A (100) slab of Co₂FeAl (P4/mmm, tetragonal) (terminated by 2 Co over FeAl) was studied in r2SCAN, where its work function Φ equals 4.12 eV.